First-principles data

HSE06 run on alpha-Ge, complex formed by indium at a substitutional site and nitrogen at a substitutional site, at the measured lattice, charge -1, spin 1/2, about C3v symmetry, nucleus: Ge with 4 Ge at 2.44 to 2.50 Å, 2.5 Å from the atom with the most spin, mean of 6 alike (remark: the cell is far too small for this state; sensitive to the k-mesh; rough, as it's sensitive to the k-mesh; the isotropic part lacks core polarization) finished: isotropic hyperfine coupling A_iso of the ⁷³Ge nucleus = -14.8 MHz, ⁷³Ge axial hyperfine parameter b (defined by A∥ = a + 2b) = -0.69 MHz
r2SCAN on HSE06 geometries run on quartz-type GeO2, complex formed by a substitutional fluorine impurity at the oxygen site and a substitutional yttrium impurity at the germanium site, charge +1, spin 1/2, about C1 symmetry, nucleus: Ge with 4 O at 1.73 to 1.80 Å, 1.8 Å from the atom with the most spin (remark: the isotropic part lacks core polarization) finished: isotropic hyperfine coupling A_iso of the ⁷³Ge nucleus = 21.7 MHz, ⁷³Ge axial hyperfine parameter b (defined by A∥ = a + 2b) = 0.46 MHz